formula  symmetry  experiment  method  bulk elastic modulus [GPa]
ThAl₁₂  I4/mmm, no. 139  -  r2SCAN  93
Ag16RhSn7Te8S16  P1  -  r2SCAN+rVV10  41
CaSi7N10  Pc  -  r2SCAN  165
CuHgTe₂  I4̄2d, no. 122  -  r2SCAN+rVV10  53
cubic SrSnO₃  -  -  r2SCAN  167
BaZnOTe  Cmcm, no. 63  -  r2SCAN+rVV10  51
LaErO3  Pnma  -  r2SCAN  154
CdSnP₂ chalcopyrite  -  -  r2SCAN  65
SrGaAs  Pnma, no. 62  -  r2SCAN  43
SrCu₂Sn₂  C2/m, no. 12  -  r2SCAN+rVV10  65
YCoSn  Pnma  -  r2SCAN  78
TbFeAl  Amm2, no. 38  -  r2SCAN  81
AgIn₁₆Nb₁₅O₄₈  P1, no. 1  -  r2SCAN+rVV10  48
LaZr₄N₅  I4/m, no. 87  -  r2SCAN  220
Sn₅Se₇  C2/m, no. 12  -  r2SCAN+rVV10  36
Zr₃C₂N  P3̄m1, no. 164  -  LDA  259
monoclinic Dy₂O₃  C2/m, no. 12  Dy2O3 (Ia-3): bulk modulus = 150 GPa (293 K)  r2SCAN  161
Mg₂Rh₅GeB₂  P4/mbm, no. 127  -  r2SCAN  208
Sr₆BiO₈  Fm3̄m, no. 225  -  r2SCAN  86
Y₆Te₅Se  C2/m, no. 12  -  r2SCAN  62
YNiSn  Pnma  -  r2SCAN+rVV10  101
Ni₇MnS₁₆  R3̄, no. 148  -  r2SCAN  88
LiPd₃Si₂  Imm2, no. 44  -  r2SCAN  122
Rb₂CuTaS₄  Fddd, no. 70  -  r2SCAN  20